DFT (PBEsol) run on V2SiN2S2 in P-6m2, (11-20) surface, 6.0 Å film finished: conduction band minimum below the vacuum level = 5.48 eV
r2SCAN+rVV10 run on 1T-PdSe2, two-dimensional structure, 1 ML finished: conduction band minimum below the vacuum level = 4.90 eV; vs experiment: PdSe2 (Pbca): electron affinity 4.35 eV (nanostructure, 10.5 nm thick nanosheet)
HSE06 hybrid DFT run on Zn3SSe2 in I-4m2, (100) surface, 5.9 Å film finished: conduction band minimum below the vacuum level = 3.32 eV
PBEsol+D3(BJ) run on SrGaBi in Pnma, (010) surface, 9.7 Å film finished: conduction band minimum below the vacuum level = 3.59 eV
optB86b-vdW run on CuIrS2 in R-3m, #166, (11-20) facet, 14.3 Å thick finished: conduction band minimum below the vacuum level = 5.16 eV
HSE06 hybrid DFT run on BeP2 in P21/c, (001) surface, 6.9 Å film finished: conduction band minimum below the vacuum level = 3.60 eV
r2SCAN+rVV10 run on Pb4SnSe2Te3 in Imm2, (010) surface, 12.6 Å film (remark: doubtful: the k-points may have missed a band edge, or a crossing of bands) finished: conduction band minimum below the vacuum level = 3.35 eV
r2SCAN+SOC run on Tl2ZnF4 in I4/mmm, (100) surface, 8.2 Å film finished: conduction band minimum below the vacuum level = 2.42 eV
r2SCAN+D3(BJ) run on ZrMo2Se4Te2 in Cm, #8, two-dimensional structure, 1 ML (remark: doubtful) finished: conduction band minimum below the vacuum level = 5.01 eV
DFT-LDA run on Ga2BAs2Sb in Imm2, #44, (100) facet, 7.8 Å thick finished: conduction band minimum below the vacuum level = 4.56 eV
DFT-LDA run on WSSe in Pnma, #62, two-dimensional structure, number of layers: 3 finished: conduction band minimum below the vacuum level = 4.08 eV
HSE06 hybrid DFT run on SrW2O6 in C2/m, #12, (010) facet, 17.6 Å thick finished: conduction band minimum below the vacuum level = 4.15 eV